Q: What does the RPA on two polymorphs (on r²SCAN's orbitals) give for rock-salt HfN (space group Fm-3m)?
A: The energy above the other polymorph in the random phase approximation is 30 meV/atom.